compound  symmetry  functional  volume [Å³ per atom]
Sc3VO  P4/mmm  DFT (r2SCAN)  17.6
Co4NiPt3  No. 139  DFT (r2SCAN)  12.8